We ran r2SCAN+rVV10 on BeGa<sub>2</sub>Te<sub>4</sub> in I-4 and found that its CBM effective mass is 0.43 m_0. When CuCrF5 in C2/m is calculated with r2SCAN+U, the CBM effective mass is 3.50 m_0. When SmInSnBr<sub>6</sub> in P312 is calculated with r2SCAN+rVV10, the CBM effective mass is 2.00 m_0. We ran r2SCAN+U on Zn<sub>2</sub>Fe<sub>3</sub>CrO<sub>8</sub> in R-3m and found that its CBM effective mass is 2.60 m_0.